First-principles data

With GGA-PBEsol, we obtain for orthorhombic MoTi<sub>3</sub>V<sub>2</sub>N<sub>6</sub> (space group Pmm2, No. 25) (in the unit cell of ZrTi<sub>3</sub>V<sub>2</sub>N<sub>6</sub>) an average nearest-neighbor distance of 2.089 Å and a mean bond length between the Mo site and its 6 nearest neighbours of 2.149 Å.
Calculations on Sn2STe (space group P4/mmm) (on the lattice of Pb2STe) with r2SCAN meta-GGA yield an average nearest-neighbor distance of 3.144 Å and a mean bond length between the Sn site and its 6 nearest neighbours of 3.145 Å.
With r2SCAN meta-GGA, we obtain for a nanosheet of HfSn<sub>2</sub>S<sub>5</sub>Se (under an in-plane biaxial strain of +0.75%) an average nearest-neighbor distance of 2.574 Å, a distance between the outermost atomic planes of 3.087 Å, a smallest first-neighbour distance of selenium of 2.665 Å and a largest Se–ligand distance in the first coordination shell of 2.762 Å.
With GGA-PBE, we obtain for orthorhombic Co<sub>3</sub>Ir (space group Pmm2, No. 25) (ε<sub>biax</sub> = +3% in the (001) plane, all other strains zero) an average nearest-neighbor distance of 2.568 Å, a smallest first-neighbour distance of cobalt of 2.549 Å and a largest Co–ligand distance in the first coordination shell of 2.688 Å.